Calculated properties

Au on Ti's site in amorphous Ti35Al15N50, mean over sites | DFT-r2SCAN (remark: a learned potential made the glass) | Bader charge on the Au atom -0.30 e | QTAIM atomic volume of Au 21.7 Å³ | atomic magnetic moment of Au 0 Bohr magnetons | distance between Au and the closest atom 2.16 Å
melt-quenched amorphous InGaZnO4 (quench rate 3 K/ps), O atom (bonded to 2 Ga and 1 Zn; 3.47 Å from the defect) at an O vacancy holding two H (charge +2; as one H on metal and a hydroxyl; the missing O was bonded to 2 In and 2 Zn; nearest metals In at 2.1 Å, In at 2.1 Å, Zn at 2.2 Å, Zn at 2.5 Å and Ga at 3.4 Å) | LAK on r2SCAN geometries (remark: such values missed their lab check; a learned potential made the glass) | ¹⁷O quadrupole coupling constant (C_Q) 4.45 MHz
Hf(MeCp)2(NH3) adsorbed on Hf/N-terminated HfN(100) | rev-vdW-DF2 (remark: some starts fell apart, so it may be short-lived) | nearest surface N distance from adsorbate Hf 2.39 Å | shortest bond from adsorbate Hf to surface Hf 3.14 Å | nearest surface Hf distance from adsorbate C 2.33 Å | nearest surface Hf distance from adsorbate H 2.34 Å | largest Hf-C bond length inside the adsorbate 2.58 Å | longest carbon-carbon bond length in the adsorbate 1.52 Å
reaction MoCp2Cl2* → Mo(cyclo[CCHCHCHCH])CpCl2* + H* on Mo(110) precovered with 14.3 Al per nm², supercell area of 1.75 nm² | optB88-vdW//rev-vdW-DF2 (remark: the same calculation in rev-vdW-DF2 missed its lab check on clean surfaces' barriers) | intrinsic activation energy of the surface step, from the adsorbed reactant 0.58 eV | transition-state energy relative to the gas-phase reactant -1.06 eV
gas-phase reaction MoO2Cl2 + CH3SH → MoO2(CH3S)Cl + HCl | PW6B95-D3(BJ)//ωB97X-D3(BJ) (remark: the same calculation in ωB97M-V missed its lab check on activation energies) | Δ‡H at 298 K (singlet PES, referenced to separated reactants) 52.1 kJ/mol
amorphous GaZnO_x (Ga/Zn = 2/1), Ga atom (bonded to 4 O; 3.85 Å from the defect) at interstitial H (charge +1; as a hydroxyl; nearest metals Zn at 2.3 Å, Ga at 2.4 Å, Zn at 2.8 Å, Ga at 3.0 Å and Ga at 3.1 Å) | HSE06 on r2SCAN geometries (remark: such values missed their lab check; a learned potential made the glass) | ⁷¹Ga quadrupolar coupling constant C_Q -10.3 MHz
TaB2 [P6/mmm, No. 191], one Cl atom captured by the B monovacancy, Cl with 1 neighboring B, incl. vacancy formation, μ_Cl from HCl with H2 released, μ_B from pure B | PBEsol on rescaled r2SCAN geometries (remark: not checked against measurements; the real crystal is probably full of vacancies, unlike this ideal one) | dissolution energy neglecting zero-point vibrations 9.03 eV | ΔE_sol (with r2SCAN ZPE correction) 9.03 eV
orthorhombic PbZrO3, Zr-site Co (CoZr) | DFT-r2SCAN (remark: this charge state isn't settled) | Bader charge of the Co atom in charge state +6 1.70 e | Bader charge of the Co atom in charge state +1 1.74 e | Bader charge of the Co atom in charge state 0 1.67 e | Bader charge of the Co atom in charge state -1 1.67 e
aqueous-phase Si–O bond cleavage of Si(NH2)(OH)2–OSiH3 (silicon oxynitride cluster) involving two HF, 3 extra explicit H2O, [preassociated etchant] = 1 M, associative mechanism | ωB97M-V/C-PCM//B3LYP-D4 (remark: this method missed its lab check; probably overstates the barrier, as another protonated group would leave first) | overall free-energy barrier ΔG‡ (25 °C, largest climb from the reactants or any earlier minimum) 48.0 kJ/mol | common logarithm of the transition-state theory (TST) rate per bond per second with 1 molar pre-associated etchant at 25 °C 4.4
acid hydrolysis of the Si–N bond of SiF2-NH in the SiF2NH(SiH2NH) ring (silicon nitride cluster model) with H3O⁺ in aqueous solution, 3 more waters included explicitly, 1 mol dm⁻³ etchant, proceeds directly with no adduct | PBE0-D3(BJ)/SMD//B3LYP-D4 (remark: this method missed its lab check; no saddle was found, so a constrained structure stands in for it) | ΔG(separated reactants → TS, 25 °C) for concerted Si–O formation, Si–N cleavage and H transfer 40.3 kJ/mol
amorphous indium gallium zinc oxide with an atomic ratio of In:Ga:Zn = 3:2:1, Ga atom (with a share of the trapped electrons; neighbours O at 1.85, 1.88 and 1.98 Å; nearest metal In at 2.88 Å; 1.82 Å from the defect) at an O vacancy (charge 0; the missing O was bonded to 1 In and 2 Ga; nearest metals In at 1.7 Å, Ga at 1.8 Å, Ga at 2.6 Å, Ga at 3.1 Å and In at 3.8 Å) | LAK ΔSCF on r2SCAN geometries (remark: not checked against measurements; a learned potential made the glass) | Ga 2p core-level binding energy shift relative to the Ga average in the defect-free film -0.49 eV
Ge(110) surface with its remaining dangling bonds terminated by H, reaction Si3H8(g) → Si3H7* + H* (dissociative adsorption) at two bonded surface atoms (bare Ge and bare Ge), 1.36 nm² supercell | RPBE//r2SCAN+rVV10 (remark: r2SCAN+rVV10 missed its lab check on barriers; a lower path may exist) | activation energy from the adsorbed state 0.88 eV | ΔETS with reactants at infinite separation as reference 1.21 eV | energy barrier of the reverse step 1.89 eV | energetic span of the reaction path (largest rise from any state to a later one) 1.21 eV